DFT results

| Formula | Space group | System | Method | Remark | Result |
|---|---|---|---|---|---|
| Pb3Si2C3 | - | As_Pb center (next to 1 C) in a sheet, 8.33% As | DFT-PBEsol | - | DOS near EF (about ±0.4 eV) 0.198 states/eV per atom |
| monoclinic W2TiSnS8 | C2/m, no. 12 | - | DFT-r2SCAN | - | DOS near EF (about ±0.4 eV) 0.392 states/eV per atom |
| WMo3N4 | P-3m1 | Ru substituting for Mo (site 2 of 2), 1 in 12 | DFT-PBEsol | - | DOS near EF (about ±0.4 eV) 0.426 states/eV per atom |
| ZrTe2 | P-3m1 | neutral Zr interstitial, under -0.75% of biaxial strain in the (0001) plane, 27-atom cell | DFT (LDA) | - | DOS near EF (about ±0.4 eV) 0.411 states/eV per atom |
| rhombohedral Si2CGe | R3m, no. 160 | neutral V_C center, 28-atom cell | DFT (LDA) | - | DOS near EF (about ±0.4 eV) 0.170 states/eV per atom |
| RuIrCo | P3m1 | neutral Ir vacancy, 27-atom cell | DFT (LDA) | - | DOS near EF (about ±0.4 eV) 1.365 states/eV per atom; spin polarization near EF -3.68 %; maximum spin magnetic moment on a single atom 0.937 Bohr magnetons |
| tetragonal In2BP2As | I-4m2, no. 119 | neutral In_As center, 30-atom cell | DFT-PBEsol | doubtful | DOS near EF (about ±0.4 eV) 0.233 states/eV per atom |
| monoclinic ZrTiSi4 | P21/m, no. 11 | - | optB88-vdW | - | DOS near EF (about ±0.4 eV) 0.280 states/eV per atom |